Computed values

- Si₂Ge≡Ge• centre near the SiO2/relaxed Si0.75Ge0.25(001) interface, 0.9 Å deep in Si0.75Ge0.25, measured from interface 1: HSE06 (remark: one site in one model; shallow levels aren't counted) lowest-energy charge state with the Fermi level at the Si0.75Ge0.25 valence band edge 0.00 e, most stable defect charge when the Fermi energy is at the bottom of the Si0.75Ge0.25 conduction band -1 e
- interstitial hydrogen near the interface of a pseudomorphic Si0.75Ge0.25 layer on Si(001), in Si0.75Ge0.25, 1.3 Å from interface 1, bonds to 2 Si in charge state +1, to 1 Si in charge state -1: HSE06 (remark: one site in one model; shallow levels aren't counted; its depth differs with its charge) lowest-energy charge state with the Fermi level at the Si0.75Ge0.25 valence band edge 1 e, most stable defect charge when the Fermi energy is at the bottom of the Si0.75Ge0.25 conduction band -1 e
- Si dangling bond (Si₂Ge back-bonds) near the interface of HfO2/SiO2 with Si0.75Ge0.25(001) strained to the Si lattice, depth 0.5 Å in Si0.75Ge0.25 from interface 1, upper Si0.75Ge0.25(001)/SiO2 interface: HSE06 (remark: one site in one model; shallow levels aren't counted) lowest-energy charge state with the Fermi level at the Si0.75Ge0.25 valence band edge 0.00 e, most stable defect charge when the Fermi energy is at the bottom of the Si0.75Ge0.25 conduction band -1 e